r2SCAN predicts that Rh3Ca2P2 (#12) has a states at the Fermi level per eV per atom of its element (Ca 3d) of 0.25, a states at the Fermi level per eV per atom of its element (Rh 4d) of 0.69 and a states at the Fermi level per eV per atom of its element (P 3p) of 0.40.
r2SCAN predicts that AuPdW (#129) has a states at the Fermi level per eV per atom of its element (W 5d) of 0.62, a states at the Fermi level per eV per atom of its element (Pd 4d) of 0.20 and a states at the Fermi level per eV per atom of its element (Au 5d) of 0.10.